Simulation summary

The reaction [C6H5N]H* + HfCl4 → [C6H5N]HfCl3* + HCl at a full inhibitor layer of aniline (bound by aniline → C6H6N* + H*; 1.7 per nm²), less one molecule per cell, on bare amorphous HfO2 substrate (surface cell area 1.19 nm²) was studied in ωB97M-V//r²SCAN+rVV10 (remark: not checked against measurements; one patch of a glass that a learned potential made; the reference layer relaxed to a lower form), where its overall reaction energy, separated reactants to separated products equals -1.54 eV.